First-principles data

| Compound | System | Theory | Remark | Result |
|---|---|---|---|---|
| amorphous InGaZnO4 surface with an OH density of 6.9 nm⁻² | etch step *Ga + *OH + HF(g) → *Ga-F + H2O(g) (HF turning OH into H2O, with its F going to Ga), 1.16 nm² cell | RPBE//r²SCAN+rVV10 | not checked against measurements; one patch of a glass that a learned potential made; the surface is metastable, as it has a lower form | adsorption energy before reaction (negative if bound) -0.44 eV; reaction energy (from the separated reactants to the separated products) -0.53 eV; reaction energy (from the separated reactants to the separated products, at the best site found) -0.43 eV; reaction energy (from the separated reactants to the adsorbed products, before desorption) -0.63 eV; desorption energy of the gaseous product 0.10 eV |
| bare anatase TiO2 (101) slab | etch step *TiCl + HCl(g) → *TiCl-Cl + H (on 1 O) (HCl splitting its H-Cl bond; once the site has reacted with 1 HCl), 1.16 nm² cell | RPBE//r²SCAN+rVV10 | not checked against measurements | adsorption energy before reaction (negative if bound) -0.11 eV |
| H-precovered GaN(0001), reaction site excepted | reaction GaCl3(g) + NH2* → NH(GaCl2)* + HCl(g) (exchange with a surface group; the two bonds swap partners) at a surface Ga atom, H on three top atoms in four, a neighbouring Ga bears H, 1.05 nm² cell | r²SCAN+rVV10 | not checked against measurements; the surface rearranged as it relaxed | adsorption energy before reaction (negative if bound) -2.49 eV; reaction energy (from the separated reactants to the separated products) -0.41 eV; reaction energy (from the separated reactants to the adsorbed products, before desorption) -0.78 eV; desorption energy of the gaseous product 0.36 eV |
| otherwise H-passivated Si(110) surface | reaction SiHCl3(g) → SiCl3* + H* (dissociative adsorption) at two bonded surface atoms (bare Si and bare Si), 1.25 nm² cell | HSE06-D3(BJ)//r²SCAN+rVV10 | not checked against measurements | adsorption energy before reaction (negative if bound) -0.56 eV; reaction energy (from the separated reactants to the product) -2.43 eV |
| H-covered 4H-SiC(000-1) | reaction SiCl2(g) + H* → SiHCl2* (insertion in a surface bond) at a surface C atom, 0.98 nm² cell | HSE06-D3(BJ)//r²SCAN+rVV10 with a CCSD(T) cluster correction | not checked against measurements | adsorption energy before reaction (negative if bound) -0.43 eV; reaction energy (from the separated reactants to the product) -2.19 eV |
| α-Al2O3(0001) slab with a fluorinated surface holding 10.2 F per nm² | ligand transfer F* + AlCl(CH3)2 → CH3* + AlFCl(CH3), which hands CH3 to a top Al atom (originally bonded to 2 O and 2 F), 1.37 nm² cell | rev-vdW-DF2//r²SCAN+rVV10 | not checked against measurements; the starting site has a lower form | adsorption energy before reaction (negative if bound) -1.44 eV; reaction energy (from the separated reactants to the separated products) -0.32 eV; reaction energy (from the separated reactants to the adsorbed products, before desorption) -1.19 eV; desorption energy of the gaseous product 0.87 eV |
| m-HfO2(001) surface hydroxylated with 7.6 bridge-bonded OH per nm² | reaction O-Hf(NMe2)3* + H2O → O-Hf(NMe2)2(OH)* + HNMe2 (co-reactant's ligand exchange; following O-H* + Hf(NMe2)4 → O-Hf(NMe2)3* + HNMe2; the grafted Hf is bonded to two O and one OH of the surface), 1.06 nm² cell | r²SCAN+rVV10 | not checked against measurements | adsorption energy before reaction (negative if bound) -1.05 eV; reaction energy (from the separated reactants to the separated products) -0.38 eV; reaction energy (from the separated reactants to the separated products, at the best site found) -1.00 eV; reaction energy (from the separated reactants to the adsorbed products, before desorption) -1.20 eV; desorption energy of the gaseous product 0.82 eV |
| otherwise H-passivated Si(110) surface | reaction BH3(g) → BH2* + H* (dissociative adsorption; BH2 goes to the Ge atom and H to the Si atom) at two bonded surface atoms (bare Si and bare Ge), 1.25 nm² cell | r²SCAN+rVV10 | not checked against measurements | adsorption energy before reaction (negative if bound) -1.64 eV; reaction energy (from the separated reactants to the product) -1.89 eV |
| α-cristobalite SiO2(101) surface with 4.9 single silanols/nm² | etch step (*O)3Ge(OH) + HCl(g) → (*O)3GeCl + H2O(g) (HCl replacing OH; Ge in place of the reacting Si atom), 1.63 nm² cell | rev-vdW-DF2//r²SCAN+rVV10 | not checked against measurements | adsorption energy before reaction (negative if bound) -0.36 eV; reaction energy (from the separated reactants to the separated products) -0.11 eV; reaction energy (from the separated reactants to the separated products, at the best site found) -0.21 eV; reaction energy (from the separated reactants to the adsorbed products, before desorption) -0.44 eV; desorption energy of the gaseous product 0.33 eV |
| biaxially strained (−1.5%) clean Ge(001)-(2×1) | reaction SiH2Cl2(g) → SiH2Cl* + Cl* (dissociative adsorption; the two halves go to facing atoms of two dimer rows) at whichever two nearby dimer atoms give the lowest path (bare Ge and bare Ge), 2.48 nm² cell | rev-vdW-DF2//r²SCAN+rVV10 | not checked against measurements | adsorption energy before reaction (negative if bound) -0.38 eV; reaction energy (from the separated reactants to the product) -0.93 eV; reaction energy (from the separated reactants to the product, at the best site found) -0.98 eV |
| β-Si3N4(0001) (NH2: 6.0 nm⁻², NH: 6.0 nm⁻²) | etch step (*N)2(*NH)SiH + H2O(g) → (*N)2(*NH)Si(OH) + H2(g) (H2O replacing H), 1.50 nm² cell | HSE06-D3(BJ)//r²SCAN+rVV10 with a ωB97M-V cluster correction | not checked against measurements | adsorption energy before reaction (negative if bound) -0.56 eV; reaction energy (from the separated reactants to the separated products) -1.29 eV; reaction energy (from the separated reactants to the adsorbed products, before desorption) -1.37 eV; desorption energy of the gaseous product 0.08 eV |
| otherwise H-covered Si(001)-2×1, with one Sn atom in the nearest like top site that isn't bonded to the site | reaction Ge2H6(g) → GeH3* + GeH3* (dissociative adsorption) at the two atoms of one dimer (bare Si and bare Si), 2.36 nm² cell | HSE06-D3(BJ)//r²SCAN+rVV10 | not checked against measurements | adsorption energy before reaction (negative if bound) -0.72 eV; reaction energy (from the separated reactants to the product) -2.89 eV |
| AlN(0001) surface with hydrogen adatoms | reaction CH3(g) + H* → CH4(g) (abstraction by a radical) at a surface Al atom, H on three top atoms in four, 1.00 nm² cell | ωB97M-V//r²SCAN+rVV10 | not checked against measurements | adsorption energy before reaction (negative if bound) -1.06 eV; reaction energy (from the separated reactants to the separated products) -0.85 eV; reaction energy (from the separated reactants to the adsorbed products, before desorption) -1.45 eV; desorption energy of the gaseous product 0.60 eV |
| Rh(111) clean surface | reaction CoCp(CO)2 → Co(C5H5)(CO)* + CO* (dissociative adsorption), 0.99 nm² cell | rev-vdW-DF2//r²SCAN+rVV10 | not checked against measurements; its electronic state is in doubt; r2SCAN+rVV10's magnetism here may be an artefact | adsorption energy before reaction (negative if bound) -2.82 eV; reaction energy (from the separated reactants to the product) -3.44 eV; reaction energy (from the separated reactants to the product, at the best site found) -3.50 eV |